Calculated properties

Within r2SCAN (VASP, relaxed), P for Si in plane 1 (site 3, with 2 Ti, 1 Ge and 2 Si as neighbours) at a contact of amorphous Ti0.50(Si,Ge)0.50 on Si0.5Ge0.5, sample 16 is found to have a segregation energy from the bulk of -1.36 eV, a shift of the electron barrier of -0.119 eV and a volume added by the dopant of 0.401 Å³.
Within r2SCAN (VASP, relaxed), the amorphous Ti0.50(Si,Ge)0.50 contact to Si0.5Ge0.5 with Si replaced by Se at film site 2 (sample 22, neighbouring atoms 5 Ti, 2 Ge and 1 Si) is found to have a segregation energy from the bulk of -2.50 eV, a shift of the electron barrier of 0.0833 eV and a volume added by the dopant of -0.514 Å³.
Within PET-MAD (a learned potential, unrelaxed), Ga substituting for Ge in an amorphous Ti0.62(Si,Ge)0.38 contact film on Si0.5Ge0.5 (sample 1, site 11, 7 Ti and 1 Si neighbors) is found to have a segregation energy from the bulk of 0.328 eV.
a-Ti0.33Si0.67/Si contact sample #2 with Si-site Sb in the film (site #2, neighbors 3 × Ti, 2 × Si) was studied in PET-MAD (a learned potential, unrelaxed), where its segregation energy from the bulk equals -0.626 eV.
As substituting for Si in plane 5 (site 7, 4 Si neighbors) at the a-Ti0.50Si0.50/Si interface, wide sample 1 was studied in HSE06+SOC, where its segregation energy from the bulk equals -0.34 eV and its shift of the electron barrier equals -0.421 eV.
Within r2SCAN (VASP, relaxed, force limit: 0.01, spin orbit: False), Sn for Si in plane 3 (site 1, with 4 Si as neighbours) at a contact of amorphous Ti0.50Si0.50 on Si, wide sample 7 is found to have a segregation energy from the bulk of 0.128 eV, a shift of the electron barrier of -0.0525 eV and a volume added by the dopant of 5.62 Å³.
the In-for-Si substitution in layer 2 of a-Ti0.33Si0.67/Si interface sample 1 (site 4, NN: 1 Ti + 4 Si) was studied in r2SCAN (VASP, relaxed, spin orbit: False), where its segregation energy from the bulk equals -1.01 eV, its shift of the electron barrier equals 0.144 eV and its volume added by the dopant equals 6.05 Å³.
Within PET-MAD (a learned potential, unrelaxed), S-doped a-Ti0.33(Si,Ge)0.67/Si0.5Ge0.5 contact sample 4 (dopant on Si site 1, plane 4, coordination: 1 Ge + 3 Si) is found to have a segregation energy from the bulk of -0.0443 eV.
the indium impurity in a cavity of the amorphous Ti0.50(Si,Ge)0.50 overlayer at its contact with the Si0.5Ge0.5 substrate (site 1, neighbouring 1 Ti, 4 Ge and 5 Si, sample 14) was studied in PET-MAD (a learned potential, unrelaxed), where its segregation energy from the bulk equals 6.30 eV.
Within HSE06+SOC, Se for Si in plane 1 (site 3, with 3 Ti and 3 Si as neighbours) at a contact of amorphous Ti0.50Si0.50 on Si, wide sample 4 is found to have a segregation energy from the bulk of -1.75 eV and a shift of the electron barrier of -0.0219 eV.
Within r2SCAN (VASP, relaxed), B-doped a-Ti0.50(Si,Ge)0.50/Si0.5Ge0.5 contact sample 2 (dopant on Si site 1, plane 4, coordination: 1 Ge + 3 Si) is found to have a segregation energy from the bulk of -0.365 eV, a shift of the electron barrier of 0.559 eV and a volume added by the dopant of -15.3 Å³.
Within r2SCAN (VASP, relaxed), an amorphous Ti0.33(Si,Ge)0.67 contact on Si0.5Ge0.5 (sample 4) with the Ge atom at site 4 of layer 3 (coordinated to 1 Ti, 1 Ge and 3 Si) replaced by As is found to have a segregation energy from the bulk of -0.301 eV, a shift of the electron barrier of -0.323 eV and a volume added by the dopant of 0.750 Å³.
a-Pt0.50Si0.50/Si (contact sample 3, dopant: B_Si, plane 4, site 1, NN: 4 Si) was studied in r2SCAN (VASP, relaxed), where its segregation energy from the bulk equals -0.00778 eV, its shift of the electron barrier equals 0.523 eV and its volume added by the dopant equals -11.0 Å³.
the P-for-Si substitution in layer 1 of a-Ti0.50Si0.50/Si interface sample 7 (site 3, NN: 4 Ti + 2 Si) was studied in PET-MAD (a learned potential, unrelaxed), where its segregation energy from the bulk equals -0.756 eV.
substitutional Sb on the Ge site coordinated by 5 Ti and 2 Ge (site 3) in an amorphous Ti0.50(Si,Ge)0.50 contact layer on Si0.5Ge0.5 (sample 3) was studied in PET-MAD (a learned potential, unrelaxed), where its segregation energy from the bulk equals -0.882 eV.
Within HSE06+SOC, Al for Ge in plane 2 (site 4, with 1 Ti, 3 Ge and 1 Si as neighbours) at a contact of amorphous Ti0.33(Si,Ge)0.67 on Si0.5Ge0.5, sample 4 is found to have a segregation energy from the bulk of -1.11 eV and a shift of the electron barrier of 0.336 eV.